Computed values

Be<sub>3</sub>PN [Imma, No. 74]; hybrid DFT (HSE06); computed band gap: 1.06 eV
MoSI [F-43m, No. 216]; hybrid DFT (HSE06); computed band gap: 1.77 eV
TiVNi2Sb2 [I-42d]; DFT (r2SCAN); computed band gap: 0.00 eV
cubic SrF<sub>2</sub> [Fm-3m, No. 225]; hybrid DFT (HSE06); computed band gap: 9.02 eV
LiCuBr4 [P-1]; hybrid DFT (HSE06); computed band gap: 0.08 eV
SrMgSn [Pnma, No. 62]; hybrid DFT (HSE06); computed band gap: 0.00 eV
NH<sub>4</sub>I<sub>7</sub> [R3m, No. 160]; hybrid DFT (HSE06); computed band gap: 1.99 eV
K5Na7O6 [P1]; hybrid DFT (HSE06); computed band gap: 3.11 eV
CsAlF4 [I41/a]; DD-r2SCANH with spin-orbit coupling; computed band gap: 13.17 eV
SrLaTcN<sub>4</sub> [P2<sub>1</sub>, No. 4]; r2SCAN+rVV10; computed band gap: 2.21 eV
TaReB [Pmma, No. 51]; DFT (PBE); computed band gap: 0.00 eV
Hf<sub>4</sub>Al<sub>3</sub> [P6/mmm, No. 191], spin-restricted; DFT (r2SCAN); computed band gap: 0.00 eV